DFT results

Crystal & Symmetry & Functional & Formation enthalpy [eV atom⁻¹] \\
\hline
Pt4NiCu3 & P4/mmm & DFT (PBEsol) & -0.11 \\